DFT results

TaWS3Se (P1), P substituting for Se (next to 2 Ta and 1 W), 1 in 4 by r²SCAN+D3(BJ) => lattice parameter a 3.280 angstrom, unit-cell edge length b 5.681 angstrom, lattice parameter c 12.81 angstrom, mean dopant-site bond length (CN = 3) 2.432 angstrom, volume change per atom -0.425 %